amorphous oxide with a metal composition of In:Ga:Zn = 2:1:3, O atom (bonded to 3 In and 1 Zn at 1.99 to 2.37 Å), defect-free, melt-quenched sample 3 by r2SCAN with semicore states (remark: such values missed their lab check; a learned potential made the glass) → quadrupole coupling C_Q of ¹⁷O 2.18 MHz
ML PtS2 atop polar ML CuGaP2Se6, √3×√3 on 1×1, 30° twist, polar layer lattice-matched by strain, its polarization P directed away from PtS2, contact at its Cu-free surface by HSE06-D3(BJ) on r2SCAN+rVV10 geometries (remark: not checked against measurements; the polarity is only the starting one, as the polar layer doesn't keep both) → electrostatic potential step (vacuum above minus below) -0.268 V
amorphous oxide with a metal composition of In:Ga:Zn = 2:1:2, O atom (bonded to 1 In, 1 Ga and 2 Zn; 2.79 Å from the defect) at interstitial H (charge -1; as H on metal; nearest metals In at 1.8 Å, In at 2.0 Å, Zn at 2.4 Å, Zn at 2.7 Å and In at 3.2 Å) by LAK on r2SCAN geometries (remark: such values missed their lab check; a learned potential made the glass; usually not the lowest form at this charge) → quadrupole coupling C_Q of ¹⁷O -1.81 MHz
B in-diffusion at the Mo/Si-terminated tetragonal MoSi2(110) surface, starting at the energetically preferred surface site and ending at the preferred site in the first 2.15 Å below the surface, 1.9 B atoms/nm² by RPBE on rescaled rev-vdW-DF2 geometries (remark: not checked against measurements; the highest saddle may be that of a move along the surface; the saddle leads to a state with a displaced host atom) → overall barrier (without zero-point energy) 0.24 eV
surface reaction CH2C(CH2)NC(CH2)N(a) → CH2C(CH2)N(a) + CH2CN(a) on NiSi(010) terminated by both Ni and Si atoms (cell with b < a < c) by harmonic transition-state theory on r2SCAN+rVV10//rev-vdW-DF2 (remark: the same calculation in rev-vdW-DF2 missed its lab check on barriers; the barrier may be too low, as DFT didn't follow the whole path) → log10 of the backward rate constant in s⁻¹ (300 °C, per site at unit coverages) 4.3
bilayer of HfSSe (S-Hf-Se from the bottom) on HfSe2 in AbC BaC stacking, stacking listed bottom to top, anions in uppercase, layers strained to a common in-plane lattice constant by r2SCAN+rVV10 (remark: not checked against measurements) → valence band maximum relative to the vacuum above (at Γ) -5.899 eV, share of the valence band maximum on layer 1 from the bottom 99 %, share of the valence band maximum on layer 2 from the bottom 1 %, conduction band minimum relative to the vacuum above (at M) -5.086 eV, share of the conduction band minimum on layer 1 from the bottom 99 %, share of the conduction band minimum on layer 2 from the bottom 1 %
fluorinated α-Al2O3(0001) with 10.2 F/nm², ligand transfer F* + TiCl4 → Cl* + TiFCl3, which hands Cl to a top Al atom (originally bonded to 2 O and 2 F; already with 2 Cl in place of as many F), surface unit cell of 1.37 nm² by HSE06-D3(BJ)//r2SCAN+rVV10 (remark: not checked against measurements; the ligand ends on another atom; the starting surface has a lower form) → reaction energy (from the separated reactants to the separated products) -0.07 eV
an extra Re atom in amorphous Ti35Al15N50, relaxed from the largest voids, mean over sites by RPBE on r2SCAN geometries (remark: not checked against measurements; a learned potential made the glass) → solution energy (against bulk Re) 2.22 eV
monoclinic IGZO (InGaZnO4) (No. 10), H-vacancy pair (H_i–v_In), ordered cation arrangement, at the In site with 6 O nearest neighbours, mean distance 2.19 Å, net magnetization 2 μB in charge state +2 and 1 μB in charge state +1 by HSE (remark: the same atoms are lower as another defect) → transition level above valence band (+2/+1) 0.77 eV, transition level below conduction band (+2/+1) 2.25 eV
hydroxylated monoclinic ZrO2(001) surface bearing 7.5 bridging OH per nm², reaction O-H* + SiH3(NiPr2) → O-SiH3* + HNiPr2 (first ligand exchange), 1.07 nm² surface cell by HSE06-D3(BJ)//r2SCAN+rVV10 (remark: not checked against measurements; other bonds change too) → adsorption energy before reaction (negative if bound) -1.18 eV, reaction energy (from the separated reactants to the separated products) -0.88 eV, reaction energy (from the separated reactants to the adsorbed products, before desorption) -1.75 eV, desorption energy of the gaseous product 0.87 eV
antiparallel bilayer of GaSe-type InS in AbbA AccA stacking, site letters run upward through the stack, cations lowercase and anions uppercase by HSE06-D3(BJ) on r2SCAN+rVV10 geometries (remark: not checked against measurements; sensitive to the layer spacing, which this method didn't relax) → energy relative to AbbA BaaB stacking 121.79 meV per unit cell
interstitial O near the interfaces of Hf0.5Zr0.5O2 over SiO2 on Si(001), 1.5 Å into the amorphous SiO2 from interface 2, the first interface of SiO2 with Hf0.5Zr0.5O2, bonded to 1 O + 1 Si at charge 0, bonded to 2 Si at charge -2 by HSE (remark: one site in one model; one charge is only metastable; not converged with the cell's size; this method missed its lab check; includes rebonding) → mass-weighted displacement ΔQ between the charge states (0/-2) 17.0 amu^½ Å
aqueous Si–Si hydrolysis of the silicon model cluster Si(SiH3)F2–SiH3, associative pathway in pure water, 6 extra explicit H2O by r2SCAN-D4/SMD//B3LYP-D4 (remark: this method missed its lab check; in ωB97M-V/SMD it lies below a neighboring minimum, so is no barrier from that side) → Gibbs energy of the third transition state relative to the separated reactants (2 H transfers, 25 °C) 49.9 kJ/mol
GaN(10-10) surface with one NH2 on every surface Ga atom and one H on every surface N atom, etch step *Ga + *NH + HF(g) + H2O(g) → *Ga-F + *NH-H + H2O(g) (HF splitting its H-F bond over Ga and NH, with H2O as the proton's relay), 0.99 nm² supercell by transition-state theory on RPBE//r2SCAN+rVV10 (remark: not checked against measurements; a lower path may exist; the products lie above the transition state) → log10 of the rate constant of crossing the barrier in s⁻¹ (from the adsorbed state, 25 °C) -32.8, log10 of the rate constant of crossing the barrier in s⁻¹ (from the adsorbed state, 250 °C) -13.0, log10 of the rate constant of crossing the barrier in s⁻¹ (from the adsorbed state, 600 °C) -2.4
α-cristobalite SiO2(101) with 4.9 single silanols per nm², band of the bend of OH bonded to Si (mixed with the Si-O stretch of OH bonded to Si; motion of the slab's own bonds; the 3rd highest in wavenumber of 3 such; one mode per cell) at the reacting site before the step Mg-O-H* + HfCl4 → Mg-O-HfCl3* + HCl (earlier: MgCp2 binds at O-H and loses Cp as CpH, then H2O replaces the grafted group's Cp with OH, releasing CpH), 1.6 nm² cell by GGA-PBEsol (remark: not checked against measurements; other bonds also changed, which the equation doesn't show; rough, from few k-points) → infrared intensity (per cell, summed over both in-plane directions) 80 km/mol
tungsten diselenide (WSe2), W PKA, 2H, PKA with 6 Se neighbours, 150 atoms, T = 0 K, r2SCAN+rVV10 lattice, direction [1 -0.71 -0.29 -0.73], 24° from the closest bond vector, passing 1.0 Å from the Se atom 2.3 Å ahead by r2SCAN molecular dynamics (remark: not checked against measurements; from the kinematics of one head-on collision with a free atom) → minimum Xe ion energy to give the threshold recoil (for any lasting damage) 26.7 eV, minimum electron energy to give the threshold recoil (for any lasting damage) 1070 keV